Q: What does DFT-r2SCAN give for tetragonal HfPd5Bi2 in I4/mmm?
A: The magnetic moment per atom is 0.00 μB/atom.

Q: What does DFT-r2SCAN give for tetragonal NaSr2Ti3ON5 in P4/nmm?
A: The magnetic moment per atom is 0.00 μB/atom.

Q: What does DFT-r2SCAN give for NbNi2Cu in I4/mmm?
A: The magnetic moment per atom is 0.00 μB/atom.

Q: What does DFT-r2SCAN give for tetragonal HfZrN2 in P4/mmm?
A: The magnetic moment per atom is 0.00 μB/atom.